Calculated properties

Task: estimate the r²SCAN+SOC result for TaH2 (Fm-3m).
Answer: mean atomic volume 7.6 Å³ per atom